amorphous 5:1:6 indium-gallium-zinc oxide, Zn atom (bonded to 4 O; 3.44 Å from the defect) at an O vacancy with one H 2.4 Å away (charge -1; as H on metal; the missing O was bonded to 1 In and 2 Zn; the metals nearest to the vacant site are Zn at 1.5 Å, Zn at 1.6 Å, In at 2.4 Å, Zn at 2.8 Å and Zn at 2.9 Å) by LAK on r2SCAN geometries (remark: such values missed their lab check; a learned potential made the glass; it may ionize in a larger cell; metals trap two of the electrons, and in HSE06 such forms are almost never as stable as charge +1) => ⁶⁷Zn quadrupole coupling constant (C_Q) 26.9 MHz
Pt transport along the Σ11 (113)/[1-10] symmetric tilt grain boundary in face-centred cubic Ir by DFT (PBEsol) (remark: the same calculation in r2SCAN missed its lab check) => Ea along [1-10], with any defect formation energy included 2.89 eV, Ea along [33-2], with any defect formation energy included 4.08 eV, change in diffusion activation energy from bulk to boundary (direction of lowest activation energy) -1.64 eV, lowest grain-boundary diffusion activation energy relative to bulk, including the segregation energy -1.82 eV
α-AlF3(01-12) at the pentacoordinated surface site, ligand transfer F* + SiBr4 → Br* + SiFBr3, which hands Br to a top Al atom (originally bonded to 5 F), periodic surface cell, 1.92 nm² in area by r2SCAN+rVV10 (remark: not checked against measurements; the ligand ends on another atom) => overall reaction energy, separated reactants to separated products -0.17 eV, energy change on desorption of the gaseous product 0.35 eV
HfS2, P-3m1 phase, with 5.56% of S replaced by N (1.7 × 10^21 cm^-3), non-SOC calculation, bulk layered phase, ordered array of charge-neutral dopants, undoped lattice constants from r2SCAN+rVV10 by TASK on r2SCAN+rVV10 geometries (remark: the same calculation in HSE06 missed its lab check) => hole optical effective mass 1.11 mₑ, bare plasma energy 1.43 eV
hydroxylated α-Al2O3(0001) surface with 15.3 bridging OH groups per nm², C atom (in a molecule with no bond to the surface; bonded to H and 2 C; one of 3 alike) of intact adsorbed Ir(acac)3, coverage = 0.73/nm2 by HSE06 ΔSCF on r2SCAN+rVV10 geometries (remark: its lab check passed, but had no case like this) => BE(C 1s) relative to E_vac of the surface prior to adsorption (single-line experimental calibration) 288.78 eV
amorphous ternary oxide containing indium and gallium in a mole ratio of 3 to 1, O atom (bonded to 3 In; 2.97 Å from the defect) at interstitial H (charge -1; as H on metal; nearest metals In at 1.9 Å, In at 1.9 Å, In at 2.4 Å, In at 3.1 Å and In at 3.2 Å) by r2SCAN meta-GGA (remark: not checked against measurements; a learned potential made the glass; usually not the lowest form at this charge; without the cell's charged background, about 0.2 eV higher per unit of positive charge; with the core hole its sign may differ) => initial-state ΔBE(O 1s) vs. the O mean in the defect-free film -0.86 eV, defect-induced initial-state shift in the O 1s binding energy of the same atom -0.40 eV
BH3(ads) → BH2(ads) + H(ads) on Ru(10-15) at a B precoverage of 11.8 nm⁻², slab area 1.35 × 10⁻¹⁴ cm² per cell by RPBE//rev-vdW-DF2 => Ea from the adsorbed reactant 0.20 eV, reverse activation barrier from the separately adsorbed products 0.33 eV, Ea,app (from the gas-phase reactant) -1.92 eV, difference in gas-referenced transition-state energy between the covered and clean surfaces (covered − clean) 0.28 eV
amorphous 3:2:1 indium-gallium-zinc oxide, O atom (neighbours Zn at 2.01 Å (which has 5 O), In at 2.11 Å (5 O), In at 2.17 Å (6 O), In at 2.26 Å (6 O)), pristine structure from quench run 6, 1 eV line broadening, absolute energy scale set by the measured peak of ZnO by r2SCAN with half a core hole (remark: such values missed their lab check; a learned potential made the glass) => O K-edge absorption threshold (taken at a cross-section of 0.25 Mb) 531.36 eV, O K-edge XAS intensity-weighted average energy (IWAE, 528–548 eV) 538.84 eV, location of the 1st of 3 maxima in the O K-edge absorption cross-section 533.0 eV, energy of the 2nd of 3 peaks in the O K-edge XANES 538.8 eV, oxygen K-edge NEXAFS peak position (3rd peak out of 3) 544.2 eV
amorphous 1:2:1 indium-gallium-zinc oxide, Ga atom (bonded to 4 O; 2.68 Å from the defect) at interstitial H (charge -1; as a hydroxyl; nearest metals In at 2.6 Å, In at 2.6 Å, Ga at 2.7 Å, Ga at 2.8 Å and Ga at 3.0 Å) by HSE06 on r2SCAN geometries (remark: such values missed their lab check; a learned potential made the glass; metals trap two of the electrons, and in HSE06 such forms are almost never as stable as charge +1; includes a lasting rearrangement of the glass) => ⁷¹Ga QCC (C_Q) 22.9 MHz
clean AlN(10-10), ordered monolayer of the thiol C6HF5S (R-SH → RS* + H*, R = pentafluorophenyl, H* on a surface anion), 4.32 molecules/nm², 2 per cell by rev-vdW-DF2 (remark: not checked against measurements) => monolayer formation energy per molecule from the uncoated substrate and the vapor (negative values favorable) -3.11 eV, area-normalized reaction energy with respect to the uncoated substrate and the vapor (negative values favorable) -13.5 eV/nm²
exit-channel complex of the gas-phase InCl3 + Si2Cl6 → In(SiCl3)Cl2 + SiCl4 silylation, multiplicity: singlet by PW6B95-D3(BJ)//ωB97X-D3(BJ) (remark: not checked against measurements) => enthalpy relative to the separated reactants at 298 K -53.8 kJ/mol
Al vacancy near the interface of SiO2 on polar Al0.25Ga0.75N surfaces, 5.8 Å from interface 1 toward the Al0.25Ga0.75N bulk, metal-polar (0001) Al0.25Ga0.75N/SiO2 boundary, bonds to 4 N by TASK (remark: one site in one model; not converged with the cell's size; an unsure charge correction; the same calculation in HSE06 missed its lab check) => thermodynamic charge-state transition energy (-2/-3) from the valence band top of Al0.25Ga0.75N 1.78 eV
bixbyite-structure In2O3(111) surface hydroxylated with 3.4 bridge-bonded OH per nm², reaction O-H* + SiH3(NiPr2) → O-SiH3* + HNiPr2 (first ligand exchange), slab model with a 1.78 nm² lateral cell by ωB97M-V//r2SCAN+rVV10 (remark: r2SCAN+rVV10 missed its lab check on barriers; a barrierless path may exist; a lower path may exist; the saddle may be that of another motion) => energy barrier measured from the adsorbed state 0.37 eV, TS energy vs. separated reactants -0.48 eV, ΔE‡_rev (adsorbed products) 0.73 eV
AlAs, Si-Si pair (Si(Al)–Si(Al)), minimum-energy configuration at every charge state by HSE06 hybrid DFT (remark: the pair may not be bound; not checked against measurements) => Fermi level above EV at which the stable charge state changes between +2 and 0, for a hydrostatic volume change of -1.5% 1.688 eV, Fermi level above EV at which the stable charge state changes between +2 and 0, for a hydrostatic volume change of +1.5% 1.677 eV, ε(+2/0) − E_VBM at -2% (001) biaxial strain, lowest-energy orientation 1.610 eV, ε(+2/0) − E_VBM at +2% (001) biaxial strain, lowest-energy orientation 1.530 eV, Fermi level above EV at which the stable charge state changes between +2 and 0, for the lowest-energy defect orientation at -1% strain under uniaxial stress along [110] 1.615 eV, Fermi level above EV at which the stable charge state changes between +2 and 0, for the lowest-energy defect orientation at +1% strain under uniaxial stress along [110] 1.633 eV
gas-phase protonolysis TS for SiBr4 + PH3 → PH2SiBr3 + HBr, on the singlet potential energy surface by ωB97X-D3(BJ) => incipient H–Br bond distance 1.96 Å, Mayer's bond order for the nascent hydrogen-bromine bond 0.26
cyclo[C(CH2CH3)(SiI2)CHCHCHCH]* on Co/Si-terminated CoSi2(110) by rev-vdW-DF2 (remark: some starts fell apart, so it may be short-lived) => longest Si–I bond in the adsorbed species 2.65 Å
Mn-doped wurtzite ZnO with Mn on 25% of cation sites, relaxed lattice parameters and positions (zero stress), one Zn36Mn12O48 SQS, no configurational averaging by HSE06 hybrid DFT (remark: this method missed its lab check; an electronic state is unsure) => calculated band gap (counting any defect levels) 1.21 eV
Si(CH3)(CHCH2)* dissociating to SiCH3* + CH2CH* on Al/Cu-terminated θ-CuAl2 (101) by optB88-vdW//rev-vdW-DF2 (remark: not checked against measurements; the surface itself rearranges) => reaction energy with each species adsorbed separately -0.02 eV
second intermediate in Zr–O bond cleavage of ZrF3-OZr(OH)3 (ZrO2 cluster model) by HF in water, 3 further explicit waters, etchant at 1 mol/L, a path on which the metal first binds the new group; at this point: with the bond whole and a new group other than water on the metal by ωB97M-V/SMD//B3LYP-D4 => bond order (Wiberg) of the Zr–O linkage to the departing fragment 0.48, IAO charge on the central Zr atom 1.89 e, partial charge on the leaving oxygen from intrinsic atomic orbital analysis -0.83 e
bare Ta(110), C atom (bonded to H and 2 C, and to 2 Ta of the surface; C-C 1.45 to 1.50 Å, C-surface Ta 2.35 to 2.42 Å) of intact adsorbed pyridine, coverage 0.81 per nm² by r2SCAN+rVV10 => interatomic distance between bonded C and H atoms 1.10 Å, height h above the top non-H atom of the adsorbate-free slab 2.0 Å
diamond (C), Al-Be pair (Al(C)–Be(C)), minimum-energy configuration at every charge state by HSE06 hybrid DFT => change in defect formation energy at -1.5% volumetric strain under hydrostatic deformation, charge state -1, Fermi level at the VBM 438 meV, change in defect formation energy at +1.5% volumetric strain under hydrostatic deformation, charge state -1, Fermi level at the VBM -436 meV, ΔEf at -2% biaxial strain in the (001) plane, lowest-energy defect orientation, q = -1, EF = E_VBM 850 meV, ΔEf at +2% biaxial strain in the (001) plane, lowest-energy defect orientation, q = -1, EF = E_VBM -1309 meV, change in defect formation energy at -1% strain under uniaxial stress along [110] for charge state -1, most favorable orientation, Fermi level at the VBM 82 meV, change in defect formation energy at +1% strain under uniaxial stress along [110] for charge state -1, most favorable orientation, Fermi level at the VBM -427 meV
cubic Y2O3 (Ia-3), Hf on Y's site next to interstitial H, charge +1, spin 1/2, on the Y site with 6 O at a mean 2.28 Å, about C1 symmetry, nucleus: O with 4 Y at 2.24 to 2.32 Å and 1 H at 2.55 Å, 2.55 Å from the atom with the most spin by PBEsol on HSE06 geometries (remark: this charge is never the stable one) => a_iso(¹⁷O) -8.73 MHz, A_dip(¹⁷O) (A∥ = A_iso + 2A_dip) -8.10 MHz, e²qQ/h for ¹⁷O -1.06 MHz, net spin within the atom's Voronoi cell 0.050 electrons
amorphous ternary oxide containing gallium and zinc in a mole ratio of 1 to 1, Zn atom (bonded to 4 O; 3.92 Å from the defect) at an O vacancy (charge 0; the missing O was bonded to 2 Ga and 1 Zn; nearest metals Ga at 1.7 Å, Zn at 1.9 Å, Ga at 2.9 Å, Ga at 3.0 Å and Ga at 3.6 Å) by LAK on r2SCAN geometries (remark: such values missed their lab check; a learned potential made the glass; includes a lasting rearrangement of the glass) => ⁶⁷Zn quadrupole coupling constant (C_Q) 15.4 MHz
wurtzite AlN co-doped with Ga (8.33% of cation sites) and Lu (8.33% of cation sites), σ = 0, Al40Ga4Lu4N48 SQS (one configuration), homogeneous P reversal, wurtzite → h-BN-like → inverted wurtzite by DFT-LDA (remark: not checked against measurements) => polarization switching barrier 200.2 meV per formula unit, E_reversed − E_initial (dopants fixed in place) 2.1 meV per formula unit, Ps = ΔP/2 along the c axis 130.4 μC cm⁻²
hydroxylated β-Ga2O3(010), with 5.8 terminal OH and 5.8 bridging OH per nm², O atom (bonded to O and Ga of the surface; accepting an H bond from O) of reacted atomic O (turned into HO2 (with OH from the slab, on Ga)), coverage 0.73 per nm² by r2SCAN ΔSCF on r2SCAN+rVV10 geometries (remark: its lab check passed, but had no case like this; other products may be lower; less sure, as electrons probably drifted into a level that the hole pulls down) => BE(O 1s) relative to E_vac of the surface prior to adsorption (single-line experimental calibration) 537.42 eV, O 1s chemical shift referenced to the substrate's own O 1s line 1.68 eV, screening component of the substrate-referenced oxygen 1s binding-energy shift 0.63 eV
clean GaAs(110), etch step (*AsH)(*F)GaF2 → the surface without it + GaF3(g) (GaF3 leaving; once the site has reacted with 3 HF), simulation box with 1.35 nm² in-plane area by RPBE//r2SCAN+rVV10 (remark: not checked against measurements; it's only for a move to another site; the saddle may be that of another motion) => E_act 0.66 eV, ΔE‡_rev (adsorbed products → TS) 0.65 eV, max(E_later − E_earlier) over all pairs of states on the reaction pathway, desorption included 0.97 eV
clean Si(111)-(2×2) adatom–rest-atom surface, surface Si atom (bonded to H and 3 Si; 1.1 Å below the adsorbate-free surface's top heavy atom) beside reacted HCl (split into Cl (on Si) and H (on Si)), coverage = 0.65/nm2 by HSE06 ΔSCF on r2SCAN+rVV10 geometries (remark: the real surface's full reconstruction is left out; other products may be lower) => BE(Si 2p3/2) relative to E_vac of the surface prior to adsorption (single-line experimental calibration) 104.32 eV, Si 2p3/2 chemical shift referenced to the substrate's own Si 2p3/2 line 0.22 eV
o-HfO2 (#29), Sr-Y pair (Sr(Hf)–Y(Hf)), minimum-energy configuration at every charge state by HSE06 hybrid DFT (remark: the pair may not be bound; not checked against measurements) => relaxation volume in charge state -3 with the Fermi level at the valence band maximum 23.4 Å3, ΔV_rel (q = -3, EF = EC) 19.2 Å3, slope of defect formation energy vs. (001) biaxial tensile strain, charge state -3, Fermi level at VBM -414 meV/%, dE_f/dε (uniaxial stress ∥ [100], tensile ε > 0, q = -3, EF = E_VBM) -59 meV/%
amorphous ternary oxide containing gallium and zinc in a mole ratio of 1 to 5, 11 O atoms (those within 4 Å of the defect) at interstitial H (charge -1; as H on metal; nearest metals Zn at 1.5 Å, Zn at 2.0 Å, Zn at 2.7 Å, Zn at 2.8 Å and Zn at 3.0 Å) by r2SCAN meta-GGA (remark: not checked against measurements; a learned potential made the glass; usually not the lowest form at this charge; without the cell's charged background, about 0.2 eV higher per unit of positive charge) => mean initial-state ΔEB(O 1s) relative to the same atoms with no defect -0.11 eV
the reaction Pt(CH3)2(cod)* + O* → Pt(cyclo[CH2CH2CHCHCH2CHCHCH])(CH3)2* + OH* on Pt(111), cod: 1,5-cyclooctadiene by rev-vdW-DF2 (remark: this method missed its lab check) => activation energy relative to the separately adsorbed reactants 1.05 eV
c-BN, Ni replacing B (Ni(B)), charge +1, spin 1, about Cs symmetry, nucleus: Ni with 4 N at 1.77 Å, part of the defect and with the most spin by HSE06 hybrid DFT (remark: transition-metal guests' couplings missed their lab check; the orbital term is left out, and may be large) => dipolar hyperfine parameter T for ⁶¹Ni (A∥ = A_iso + 2T) 28.1 MHz
β-Si3N4(0001) with 6.0 NH2/nm² and 6.0 NH/nm², band of the antisymmetric Si-N stretch of NH2 bonded to two Si (mixed with the bend of NH bonded to two Si; 2 modes per cell) at the reacting site after the step N-MoF5* + N2H4 → N-MoF4(NHNH2)* + HF (earlier: MoF6 binds at N-H and loses F as HF; one surface proton had also moved), computational cell 1.5 nm² in area by DFT (PBEsol) (remark: not checked against measurements; the product may have lower forms; less sure, as it couples to atoms that were held) => IR band intensity per simulation cell (electric field along the surface normal) 3.2 km/mol